| crystal | space group | method | density of states within about 0.2 eV of the Fermi level [states/eV per atom] | mean Fermi velocity [10⁵ m/s] |
|---|---|---|---|---|
| TaZnAl2 | P4/mmm | WC | 0.443 | 6.146 |